First-principles data

We ran RPBE on rescaled r2SCAN geometries on vacancy-trapped iodine in Cu (space group #225) (vacancies in equilibrium, under 1 bar of I2, if no compound forms) (remark: not checked against measurements) and found that its base-10 logarithm of the solid solubility of iodine at 100 °C in atoms per matrix atom is -43.4, its base-10 logarithm of the solid solubility of iodine at 400 °C in atoms per matrix atom is -26.1 and its base-10 logarithm of the solid solubility of iodine at 800 °C in atoms per matrix atom is -18.0.

We ran r2SCAN+rVV10 on the removal of one surface atom as SiF4(g) on α-quartz SiO2(0001) with 9.7 geminal silanols per nm², after replacing 9.7 OH per nm² by F (1.44 nm² cell) (remark: not checked against measurements; an upper bound) and found that its ΔE_rem (minimum over sites found, any ligands supplied by the surface) is 6.14 eV.

We ran harmonic transition-state theory on rev-vdW-DF2 on CH₃CH₂NHCH₃(a) → CH₃NHCH₂CH₂(a) + H(a) on NiSi(111)-Ni/Si (remark: this method missed its lab check on barriers) and found that its log10(k_1/s⁻¹), forward step, T = 200 °C is -1.4, its log10(k_1/s⁻¹), forward step, T = 300 °C is 1.0, its log10(k_1/s⁻¹), forward step, T = 400 °C is 2.6, its log10(k_rev/s⁻¹) at 300 °C, per site at unit coverages is -2.7 and its log10 of the reactive sticking probability at 300 °C is -3.3.

We ran RPBE//r2SCAN+rVV10 on the reaction Al(TMEDA)* + 3 F* → AlF3(TMEDA)(g) (TMEDA = tetramethylethylenediamine) at the added Al atom (originally bonded to 5 F) on α-AlF₃(01-12) plus one AlF₃ unit (1.92 nm² cell) (remark: not checked against measurements) and found that its desorption energy (E_des) of the etch product is 1.93 eV.

We ran r2SCAN+rVV10 on the etch step (*NH)2(*O)Si(OH) + HCl(g) → (*NH)(*O)SiCl(OH) + *NH2 (HCl breaking the Si-N back bond) on amorphous Si2N2O with 1.7 NH2, 3.4 OH and 3.4 NH per nm² (at the Si that starts bonded to O at 1.62, O at 1.66, N at 1.70 and N at 1.73 Å, whose 1.73 Å bond breaks, 1.18 nm² cell) (remark: its edge-sharing tetrahedra may be unusually reactive; one patch of a glass that a learned potential made; one site of one small amorphous model; the surface is metastable, as it has a lower form) and found that its length of the newly formed Si–Cl bond in the product is 2.08 angstrom and its length of the newly formed N–H bond in the product is 1.01 angstrom.

When gaseous SnH2(NMe2)2 is calculated with PBE0-D3(BJ), the molecular dipole moment is 0.39 D, the HOMO eigenvalue is -5.91 eV, the computed ΔE_HOMO-LUMO is 5.65 eV, the ZPE is 463.2 kJ mol⁻¹, the S°_298 is 438 J/(mol K) and the calculated harmonic wavenumber of the strongest IR absorption band is 2949 cm^-1.

We ran PBEsol ΔSCF on r2SCAN+rVV10 geometries on an I atom (bonded to Hf) of intact adsorbed HfI4 on Mo(110), with half a layer of O in threefold hollows (2×1) (coverage 0.89 per nm²) (remark: not checked against measurements; a charge-transfer final state, so the main line may lie higher) and found that its I 3d5/2 CLS vs. Hf-bonded I in gas-phase HfI₄ (WF of the adsorbate-free surface added) is -1.79 eV.

When N on O's site in amorphous In-Ga-Zn oxide (In:Ga:Zn = 3:2:1) (at an O site originally bonded to Zn at 2.01 Å, In at 2.04 Å, In at 2.10 Å, Fermi level at the conduction band minimum, against ½N2 and ½O2) is calculated with DFT-r2SCAN (remark: a learned potential made the glass; not checked against measurements, and a related check on crystals missed; one site in one model), the energy required to form the defect in charge state +1 is 5.02 eV and the energy required to form the defect in charge state -1 is 3.89 eV.